{"compound": "pristine TiN (100) facet", "system": "surface Ti atom (bonded to 5 N, and to Cl of the adsorbate; level with the adsorbate-free surface's top heavy atom; one of 3 alike) beside intact adsorbed WOCl4, coverage 0.86 per nm²", "method": "RPBE ΔSCF on r²SCAN+rVV10 geometries", "remark": "its lab check passed, but had no case like this", "Ti 2p3/2 chemical shift referenced to the substrate's own Ti 2p3/2 line [eV]": 0.25}
{"compound": "clean C54-TiSi2(001)", "system": "surface Ti atom (bonded to 8 Si, and to S of the adsorbate; level with the adsorbate-free surface's top heavy atom) beside intact adsorbed COS, coverage 0.64 per nm²", "method": "PBEsol ΔSCF on r²SCAN+rVV10 geometries", "remark": "its lab check passed, but had no case like this; the thin slab distorts; the surface is metastable, as it has a lower form; partly dissociated, with a bond stretched by over 18%", "Ti 2p3/2 chemical shift referenced to the substrate's own Ti 2p3/2 line [eV]": 0.46}